We ran PBEsol ΔSCF on r2SCAN+rVV10 geometries on a W atom (in C10H24N3W; bonded to 3 N, and to 2 O of the surface) of the adsorbed product of the step O-H* + W(NtBu)2(NMe2)2 → O-W(NtBu)2(NMe2)* + HNMe2 on hydroxylated monoclinic HfO2 (-111) facet with 2.3 terminal OH and 2.3 μ-OH groups per nm² (coverage 0.76 per nm²) (remark: not checked against measurements; the product may have lower forms; less sure for a transition metal in a compound) and found that its core-level W 4f7/2 binding-energy shift (relative to W bonded to 4 N in gaseous W(NtBu)2(NMe2)2) is 0.53 eV.
When a W atom (in Cl4W; bonded to 4 Cl, and to 2 Ir of the surface) of the adsorbed product of the step WCl5 → WCl4* + Cl* on pristine Ir(111) (coverage 0.98 per nm²) is calculated with RPBE ΔSCF on r2SCAN+rVV10 geometries (remark: not checked against measurements; the product may have lower forms; about the mean of a spin-split line; less sure for a transition metal in a compound), the W 4f7/2 BE shift from W with 6 bonded F neighbors in WF6 vapor (WF of the adsorbate-free surface added) is -7.44 eV.